## trigonal Ca₂In₂S₅ (P3̄m1), -1.6% biaxial strain in the (0001) plane
LDA results
mean atomic volume: 23.4 Å3/atom

## tetragonal BaPt₂Zn₄ (I4/mmm)
MACE-MPA-0 (machine-learned potential) results
lowest zone-center optical phonon frequency (negative if imaginary): 37.47 cm^-1

## orthorhombic CsCaCuSe₂ (Cmme)
PBEsol results
remark: doubtful
hole effective mass (harmonic mean over directions): 1.729 m₀

## trigonal Mo₃S₃Se₂Te (P3m1)
r2SCAN+D3(BJ) results
formation energy: -0.79 eV atom⁻¹

## Fe5Li (P4/mmm)
HSEsol results
mean atomic volume: 12.7 Å3/atom

## cubic LaCu₃B (Pm3̄m)
BLYP results
mean atomic volume: 16.4 Å3/atom

## SrAg2Ga (R-3m), +1.6% uniaxial strain along [1-100]
BLYP results
near-Fermi-level density of states (DOS, window half-width ≈ 0.2 eV): 0.515 states/eV per atom
average electron speed at the Fermi level: 6.545 10⁵ m/s

## Ba2SrCa (Cmm2)
PET-MAD-S 1.6 (machine-learned potential) results
mean atomic volume: 55.3 Å3/atom

## Zr2AlC MAX phase (P63/mmc)
HISS+SOC results
mean atomic volume: 17.2 Å3/atom

## cubic BaSrFe₂N₆ (Fm3̄m)
HSE06 results
theoretical band-gap energy: 0.00 eV

## orthorhombic Au₃PS₄ (Pmn2₁)
OFR2 results
remark: doubtful: it relaxed to a cell whose proportions differ from the given one's by over 8%
theoretical band-gap energy: 1.09 eV

## rhombohedral KHCl₂ (R3̄m), on the lattice of TlHCl2
mBJ results
theoretical band-gap energy: 8.17 eV